| Compound | System | Theory | Remark | Quadrupole coupling C_Q of ¹⁷O [MHz] | Field-gradient asymmetry η |
|---|---|---|---|---|---|
| a-InGaZnO4 cooled at a rate of 3 × 10¹² K/s | O atom (bonded to 3 In; 2.97 Å from the defect) at an O vacancy holding one H (charge +1; as H on metal; the missing O was bonded to 3 In and 1 Zn; nearest metals Zn at 2.0 Å, In at 2.0 Å, In at 2.7 Å, In at 3.1 Å and Ga at 3.3 Å) | r2SCAN meta-GGA | such values missed their lab check; a learned potential made the glass | 3.76 | 0.37 |